Computed values

According to r2SCAN, Dy2O3 (space group P-3m1) has a mean onsite force constant of the dysprosium atoms of 260 N/m and a mean onsite force constant of the oxygen atoms of 176 N/m.
At the r2SCAN level, BaGeF6 (space group R-3m) (remark: has imaginary modes; without LO-TO splitting) shows a maximum zone-center phonon frequency (no LO-TO splitting) of 627 cm⁻¹.